RPBE on r2SCAN geometries gives Zn on Zr's site in amorphous Zr41Si11N48 (mean over sites) (remark: not checked against measurements; a learned potential made the glass; some hops don't start from their lowest state; some hops differ from the host atom's; only 2 sites gave a value; sites were chosen for an easy hop of the host's atom) a defect-pair binding energy with a neighbouring V_Zr (positive: attractive, negative: repulsive) of -0.60 eV.